NbW2MoS8 (space group P3m1)
functional: PBE+D3(BJ)
lattice constant a: 3.187 Å
lattice constant c: 24.04 Å

B2NP (space group R3m)
functional: DFT (r2SCAN)
lattice constant a: 2.908 Å
lattice constant c: 14.42 Å
density: 3.143 g/cm³
mean distance to the nearest neighbour: 1.691 Å
shortest distance between two atoms: 1.584 Å

CdPbSTe (space group R3m), Bi_Pb, sublattice concentration 1/7
functional: DFT (r2SCAN)
lattice constant a: 4.263 Å
lattice constant c: 20.77 Å
mean distance from the doped site to its 6 nearest neighbours: 3.054 Å
change in volume per atom: 0.298 %

AsBrCd2 (space group P3m1)
functional: DFT-PBEsol
lattice constant a: 4.431 Å
lattice constant c: 7.130 Å
density: 5.200 g/cm³
mean distance to the nearest neighbour: 2.623 Å
shortest distance between two atoms: 2.533 Å

magnesium aluminum titanium oxide MgAl2TiO6 (space group P-3m1), Li_Mg, sublattice concentration 1/4
functional: DFT-PBEsol
lattice constant a: 2.985 Å
lattice constant c: 14.15 Å
mean distance from the doped site to its 6 nearest neighbours: 2.100 Å
change in volume per atom: 0.182 %

A15 trimolybdenum silicide (space group Pm-3n), W_Mo, 16.7% W doping
functional: DFT-PBEsol
lattice constant a: 4.865 Å
mean distance from the doped site to its 14 nearest neighbours: 2.826 Å
change in volume per atom: 0.416 %

omega-phase titanium
functional: DFT-PBE
lattice constant a: 4.572 Å
lattice constant c: 2.827 Å
density: 4.659 g/cm³
mean distance to the nearest neighbour: 2.702 Å
shortest distance between two atoms: 2.640 Å
experiment: a = 4.625, c = 2.813 Å (ω); Ti (α (hcp), P63/mmc): density = 4.54 g/cm³ (293 K)

gallium yttrium nitride GaY2N3 (space group P3m1), O_N (next to 4 Y), sublattice concentration 1/12
functional: DFT-PBEsol
lattice constant a: 3.573 Å
lattice constant c: 8.578 Å
mean distance from the doped site to its 4 nearest neighbours: 2.253 Å
change in volume per atom: 0.580 %

ordered Hg0.5Zn0.5S (space group P3m1), Ag_Hg (site 1 of 2), sublattice concentration 1/8
functional: DFT-PBEsol
lattice constant a: 3.931 Å
lattice constant c: 13.14 Å
mean distance from the doped site to its 4 nearest neighbours: 2.428 Å
change in volume per atom: -1.140 %

zinc-blende gallium mononitride (space group F-43m), S_N, sublattice concentration 1/16
functional: DFT-PBE
lattice constant a: 4.621 Å
mean distance from the doped site to its 4 nearest neighbours: 2.315 Å
change in volume per atom: 4.818 %

gallium aluminum phosphide Ga5AlP6 (space group Pm)
functional: DFT-PBEsol
lattice constant a: 6.663 Å
lattice constant b: 3.850 Å
lattice constant c: 9.425 Å

laurite (ruthenium(IV) sulfide)
functional: DFT (r2SCAN)
lattice constant a: 5.633 Å
experiment: a = 5.6 Å (pyrite, 298 K, X-ray diffraction)

W3GaN (space group Pm-3m)
functional: DFT-PBEsol
lattice constant a: 4.084 Å

Pt2S2SeTe (space group Pm)
functional: PBE+D3(BJ)
lattice constant a: 4.753 Å
lattice constant b: 3.755 Å
lattice constant c: 6.509 Å

titanium nickel silicide TiNiSi2 (space group P4/mmm)
functional: DFT-PBEsol
lattice constant a: 3.773 Å
lattice constant c: 3.494 Å

IrSbTe (space group Pca21)
functional: DFT-PBEsol
lattice constant a: 6.402 Å
lattice constant b: 6.408 Å
lattice constant c: 6.399 Å
density: 11.17 g/cm³
mean distance to the nearest neighbour: 2.646 Å
shortest distance between two atoms: 2.637 Å
experiment: IrSbTe (pyrite type, P213): density = 11.2 g/cm³ (298 K, ordered, X-ray density)

ordered Ga0.5Al0.5N (space group Pmn21), O_N (next to 3 Al and 1 Ga), sublattice concentration 1/16
functional: DFT-PBEsol
lattice constant a: 3.142 Å
lattice constant b: 5.497 Å
lattice constant c: 5.107 Å
mean distance from the doped site to its 4 nearest neighbours: 2.024 Å
change in volume per atom: 1.069 %

GaAl (space group R-3m), Sn substituting for Ga, 6.25% Sn
functional: DFT-PBE
lattice constant a: 2.934 Å
lattice constant c: 14.36 Å
mean distance from the doped site to its 12 nearest neighbours: 3.007 Å
change in volume per atom: 1.207 %

CuPt-ordered InAs0.5Sb0.5
functional: DFT (LDA)
lattice constant a: 4.399 Å
lattice constant c: 21.58 Å
density: 5.873 g/cm³
mean distance to the nearest neighbour: 2.651 Å
shortest distance between two atoms: 2.603 Å

GeO6SnZn2 (space group R3), Al_Ge, sublattice concentration 1/4
functional: DFT-PBEsol
lattice constant a: 5.146 Å
lattice constant c: 13.62 Å
mean distance from the doped site to its 6 nearest neighbours: 1.928 Å
change in volume per atom: -0.248 %

zirconium titanium platinum telluride ZrTiPt2Te8 (space group P2/m)
functional: r2SCAN+D3(BJ)
lattice constant a: 6.870 Å
lattice constant b: 3.963 Å
lattice constant c: 11.99 Å
β of the conventional cell: 90.05 °

nickel monotelluride (space group R-3m)
functional: PBE+D3(BJ)
lattice constant a: 3.799 Å
lattice constant c: 19.47 Å
density: 7.627 g/cm³
mean distance to the nearest neighbour: 2.476 Å
mean spacing of the layers: 6.491 Å
experiment: NiTe (NiAs type, P63/mmc): density = 8.08 g/cm³ (powder, pycnometry)

Ba2SnS4 (space group P21/c), As substituting for S (site 1 of 4), 1 in 16
functional: DFT-PBE
lattice constant a: 8.412 Å
lattice constant b: 8.957 Å
lattice constant c: 12.20 Å
mean distance from the doped site to its nearest neighbour: 2.609 Å
change in volume per atom: 0.299 %

ZnInAlS4 (space group I-4), Ge substituting for In, 1 in 5
functional: DFT (LDA)
lattice constant a: 5.207 Å
lattice constant c: 10.78 Å
mean distance from the doped site to its 4 nearest neighbours: 2.399 Å
change in volume per atom: -0.624 %